Calculated properties

Within B3LYP-D4/C-PCM, aqueous-phase silicon–nitrogen bond cleavage by HF with participation of H3O⁺ in hydrogen-rich nitride or polysilazane modeled as the SiH2(NH2)–NHSiH3 cluster (3 further explicit waters, etchant at 1 mol/L, its parts already together, associative path) (remark: this method missed its lab check; probably overstates the barrier, as another protonated group would leave first; ωB97M-V's Si-N barriers are far below those from measured etch rates) is found to have a Gibbs energy change at 25 °C on going from the structure at the foot of the ωB97M-V barrier to the one at its top of 31.4 kJ mol⁻¹.

the gas-phase ion-pair formation e⁻ + FeS → Fe⁺ + S⁻ + e⁻ was studied in r2SCAN-D4//ωB97X-D3(BJ) (remark: not checked against measurements; a ground state's spin is unsure), where its thermodynamic threshold (T = 0 K) equals 9.52 eV.